Compound; Symmetry; lab value; Theory; Hull distance [meV/atom]; Crystal binding energy relative to isolated atoms [eV atom⁻¹]; Crystal density [g cm⁻³]
calcium acetylide; R-3m, No. 166; CaC2 (tetragonal, I4/mmm): density = 2.22 g/cm³ (298 K); r2SCAN; 142; 5.86; 2.10